Simulation summary

Task: estimate the PBEsol result for ordered Hg0.4Zn0.6S0.8Se0.2(11-20) surface in R3m, No. 160 (5.9 Å film).
Answer: EA 4.17 eV